Task: estimate the DFT-LDA result for Sb replacing Te in tetragonal NpAsTe in P4/nmm (12.5% Sb doping).
Answer: density of states N(E) averaged over approximately E_F ± 0.4 eV 2.302 states/eV per atom, spin polarisation in the vicinity of the Fermi level 88.28 %, M_tot per cell 27.7 Bohr magnetons and max. atomic spin moment m_s 3.321 Bohr magnetons

Task: estimate the DFT (PBEsol) result for Mg replacing Bi in anti-ThCr2Si2-type La₂BiO₂ (11.1% Mg doping) (remark: doubtful: the k-mesh, or the interpolation on it, may be too coarse).
Answer: density of states N(E) averaged over approximately E_F ± 0.4 eV 0.179 states/eV per atom

Task: estimate the HSE12s result for orthorhombic Zr₂Sn in Pnma.
Answer: density of states N(E) averaged over approximately E_F ± 0.4 eV 0.690 states/eV per atom

Q: What does DFT (PBEsol) give for a neutral Cu-on-Pt antisite in PtAu2Cu3 in C2/m (36-atom cell)?
A: The density of states N(E) averaged over approximately E_F ± 0.4 eV is 0.295 states/eV per atom.

Task: estimate the HSE06 hybrid DFT result for Mo2Al2B7C in Fmm2 (far pair).
Answer: density of states N(E) averaged over approximately E_F ± 0.4 eV 0.198 states/eV per atom

Task: estimate the DFT (PBEsol) result for orthorhombic BaSrMg₅Ag₅ in Pmmm.
Answer: density of states N(E) averaged over approximately E_F ± 0.4 eV 0.513 states/eV per atom and ΔH_mix relative to Sr₂Mg₅Ag₅ (Pmmm) and Ba₂Mg₅Ag₅ (Pmmm) 0.883 meV per atom

Q: What does rSCAN give for a neutral C antisite on the Si site (site 6 of 10) in monoclinic ordered Ge₀.₅Si₆.₅C in Cm (calculated in a cell of 32 atoms)?
A: The density of states N(E) averaged over approximately E_F ± 0.4 eV is 0.085 states/eV per atom.

Task: estimate the SCAN+rVV10 result for Pb substituting for In (6-fold site) in In5Se8 in I-4m2 (1 in 10) (remark: doubtful: the average over energy may be far from the value at the Fermi level itself, and can even change the other way).
Answer: density of states N(E) averaged over approximately E_F ± 0.4 eV 0.625 states/eV per atom

Q: What does HSE06 hybrid DFT give for Ge replacing Si (site 4 of 5) in rhombohedral RuNi₄Si₁₀ in R3̄m (10% Ge doping)?
A: The density of states N(E) averaged over approximately E_F ± 0.4 eV is 0.202 states/eV per atom.

Task: estimate the HSE03 result for CaCu2O3 in Pmmn.
Answer: density of states N(E) averaged over approximately E_F ± 0.4 eV 0.212 states/eV per atom

Task: estimate the HSE06 hybrid DFT result for Al replacing Sn in orthorhombic ordered Si₀.₅Sn₀.₅ in Pmna (1 in every 16 substituted).
Answer: density of states N(E) averaged over approximately E_F ± 0.4 eV 0.070 states/eV per atom

Q: What does vdW-DF2 give for tetragonal YFe₂Ge₂ in I4/mmm?
A: The density of states N(E) averaged over approximately E_F ± 0.4 eV is 0.962 states/eV per atom, the spin polarisation in the vicinity of the Fermi level is -32.37 % and the max. atomic spin moment m_s is 0.495 Bohr magnetons.

Task: estimate the TM result for hexagonal TiSe₂ in P6₃/mmc.
Answer: density of states N(E) averaged over approximately E_F ± 0.4 eV 0.462 states/eV per atom

Task: estimate the BEEF-vdW result for monoclinic RhPO₅ in C2/c.
Answer: density of states N(E) averaged over approximately E_F ± 0.4 eV 0.555 states/eV per atom and max. atomic spin moment m_s 0.003 Bohr magnetons

Task: estimate the HSEsol result for S replacing Cl (3-fold site) in orthorhombic K₄W₂OCl₁₀ in Fmmm (1 in every 20 substituted) (remark: doubtful: the cells may differ in a second way, such as a distortion that only some of them made, so their differences needn't come from the stated change).
Answer: density of states N(E) averaged over approximately E_F ± 0.4 eV 0.257 states/eV per atom

Task: estimate the HSE06 hybrid DFT result for As replacing Sn in tetragonal SnTe₃ in P4/mmm (1 in every 8 substituted).
Answer: density of states N(E) averaged over approximately E_F ± 0.4 eV 0.388 states/eV per atom

Task: estimate the v2-sregTM result for rhombohedral Co₃Al₃Si in R3̄m.
Answer: density of states N(E) averaged over approximately E_F ± 0.4 eV 0.435 states/eV per atom, spin polarisation in the vicinity of the Fermi level 13.45 % and max. atomic spin moment m_s 0.425 Bohr magnetons

Task: estimate the HSE06 hybrid DFT result for Te replacing P in triclinic BaIr₈P₄ in P1̄ (1 in every 8 substituted).
Answer: density of states N(E) averaged over approximately E_F ± 0.4 eV 0.289 states/eV per atom

Q: What does DFT-LDA give for neutral H in an interstitial position in cubic Ba₃Nb₄O₁₂ in Im3̄m (calculated in a cell of 38 atoms) (remark: doubtful: the k-mesh, or the interpolation on it, may be too coarse)?
A: The density of states N(E) averaged over approximately E_F ± 0.4 eV is 0.199 states/eV per atom.

Q: What does SOGGA11 give for tetragonal Ba₂Zn₃TlSn₄ in P4̄m2 (remark: doubtful)?
A: The density of states N(E) averaged over approximately E_F ± 0.4 eV is 0.283 states/eV per atom.

Q: What does DFT (PBEsol) give for monoclinic VSnPtS₆ in Cm?
A: The density of states N(E) averaged over approximately E_F ± 0.4 eV is 0.434 states/eV per atom, the spin polarisation in the vicinity of the Fermi level is 70.26 % and the max. atomic spin moment m_s is 1.432 Bohr magnetons.

Q: What does r2SCAN+SOC give for P substituting for Te in CuCo2Te4 in I41/amd (1 in 16)?
A: The density of states N(E) averaged over approximately E_F ± 0.4 eV is 0.357 states/eV per atom.

Task: estimate the OFR2 result for cubic ordered RuGe₀.₅Si₀.₅ in Fm3̄m.
Answer: density of states N(E) averaged over approximately E_F ± 0.4 eV 0.198 states/eV per atom

Task: estimate the rMS-RPBEl result for Li replacing Mg in tetragonal Ca₂MgPt₄Al₃ in P4̄m2 (1 in every 4 substituted).
Answer: density of states N(E) averaged over approximately E_F ± 0.4 eV 0.402 states/eV per atom

Q: What does DFT (PBEsol) give for Pb substituting for Si (8-fold site) in Nb5Si4 in P63/mcm (1 in 16)?
A: The density of states N(E) averaged over approximately E_F ± 0.4 eV is 0.590 states/eV per atom.

Task: estimate the r2SCAN+rVV10 result for a neutral Mg antisite on the Hf site in monoclinic Mg₃Hf₂TaN₆ in C2/m (calculated in a cell of 36 atoms).
Answer: density of states N(E) averaged over approximately E_F ± 0.4 eV 0.090 states/eV per atom

Q: What does DFT (PBEsol) give for tetragonal InSn₃ in I4/mmm?
A: The density of states N(E) averaged over approximately E_F ± 0.4 eV is 0.518 states/eV per atom.

Q: What does HSE12s give for Ga replacing Si (3-fold site) in monoclinic Hf₃Cu₄Si₄ in C2/m (1 in every 12 substituted)?
A: The density of states N(E) averaged over approximately E_F ± 0.4 eV is 0.300 states/eV per atom.

Task: estimate the PBEsol+SOC result for Sn replacing Bi in monoclinic NiPtBi₂O₈ in P2/m (1 in every 4 substituted).
Answer: density of states N(E) averaged over approximately E_F ± 0.4 eV 0.358 states/eV per atom, M_tot per cell 2.98 Bohr magnetons, max. atomic spin moment m_s 1.032 Bohr magnetons and max. abs. orbital moment on a single atom 0.162 Bohr magnetons

Task: estimate the SCAN result for cubic VCo₂Ga in Fm3̄m.
Answer: density of states N(E) averaged over approximately E_F ± 0.4 eV 0.333 states/eV per atom and max. atomic spin moment m_s 1.132 Bohr magnetons

Q: What does PBEsol+D3(BJ) give for monoclinic Ag₂SbF₈ in C2/m?
A: The density of states N(E) averaged over approximately E_F ± 0.4 eV is 0.241 states/eV per atom.

Q: What does DFT-LDA give for epsilon-Fe₅Al₈?
A: The density of states N(E) averaged over approximately E_F ± 0.4 eV is 0.589 states/eV per atom, the spin polarisation in the vicinity of the Fermi level is -51.97 % and the max. atomic spin moment m_s is 1.696 Bohr magnetons.